r2SCAN+rVV10 run on CsCuUS3 (Cmcm) finished: magnetic polarization J = 0.15 T
r2SCAN+rVV10 run on Rb2Au2UTe4 (C2/m) finished: shortest Au–Te bond length = 2.68 Å, shortest U–Te bond length = 3.12 Å, shortest Rb–Te bond length = 3.69 Å
r2SCAN+rVV10 run on C14H15NOS (Pc) finished: elastic stiffness C46 = 1.4 GPa
DFT (r2SCAN) run on B2 TiCo finished: R(450 nm) = 54 %, R(550 nm) = 48 %, R(633 nm) = 47 %, R(650 nm) = 47 %
DFT (r2SCAN) run on FePtP (P4/nmm) finished: ρλ along the worst axis = 80.8 ×10⁻¹⁶ Ω m²
DFT (r2SCAN) run on Zr4Ir3Pd (Pm) finished: L* value = 76, color coordinate a* = 1, b* = -2, CIELAB chroma C* = 2
DFT (r2SCAN) run on Mg4NiIn (Immm) finished: shortest Ni–Ni bond length = 2.26 Å, shortest Mg–Ni bond length = 2.49 Å, shortest Mg–In bond length = 2.95 Å
DFT (r2SCAN) run on BaAg2BS4 (I-42m) finished: ρλ along the worst axis = 31.8 ×10⁻¹⁶ Ω m²